DFT results

Mn2NiZn3 (space group P4/mmm) / LAK / calculated band gap 0.0 eV
monoclinic Ta3W6Mo2 intermetallic (space group No. 12) / r2SCAN / formation energy -0.1 eV/atom
rhombohedral InGa3Al4N8 (indium gallium aluminum nitride) (space group No. 160) / PET-OMat-S (machine-learned potential) / volume 12 Å³/atom
Ba2GaNbO6 (space group P4/mmm) / PBEsol / volume 13 Å³/atom
trigonal BaPb2 intermetallic (space group No. 164) / HSE06 (remark: doubtful: it includes the strain energy of another functional's geometry) / formation energy -0.6 eV/atom
CuCN (space group R3m) / r2SCAN+rVV10 / volume 15 Å³/atom
rhombohedral BAl6P6Sb (space group No. 160) / r2SCAN / lattice constant a 3.848 Å / lattice constant c 66.80 Å / density 2.793 g/cm³ / mean distance to the nearest neighbour 2.312 Å
CdZn3S3Se (space group Cm), on the lattice of MgZn3S3Se / rVV10 / calculated band gap 1.4 eV